First-principles data

Formula; Symmetry; System; Method; Strain energy per atom [meV atom⁻¹]; Mean in-plane normal stress in the tension-positive convention [GPa]
molybdenum diphosphide (MoP2); C2/m; -1.5% (001) biaxial strain; PET-OMAD-S (machine-learned potential); 7.091; -5.508
SiGe; Cm; +2% (001) biaxial strain; Tersoff (force field); 9.763; 3.562